DFT results

| crystal | case | theory | remark | squared thickness-mode coupling factor k_t² [%] |
|---|---|---|---|---|
| wurtzite-type Zn₀.₆₇Mg₀.₃₃O with strontium substituted on 16.7% of the cation sites | no applied stress, one SQS realization with cell contents Zn₂₄Mg₁₆Sr₈O₄₈ | r2SCAN | not checked against measurements | 13.7 |
| wurtzite GaN alloyed with Zn and Ge at 12.5% and 12.5% of the cation sites, respectively | no applied stress, one SQS realization with cell contents Ga₃₆Zn₆Ge₆N₄₈ | PBEsol | not checked against measurements | 1.2 |